DFT results

compound, space group, case, functional, vacuum work function [eV]
ZnAg₄Ca₅, -, "(101) surface slab, around 7 Å thick, {510} surface in the parent cubic setting", HISS+SOC, 3.2
Fe3Co3Ni, I4mm, "(110) surface, 3.5 Å film", r²SCAN, 4.5
Al₄MoTi(110) surface, Imma, 8.2-Å-thick slab, HSE12, 4.3
Zn₂NiSc₃(010) surface, Cmmm, 20.6-Å-thick slab, MS-PBEl, 3.8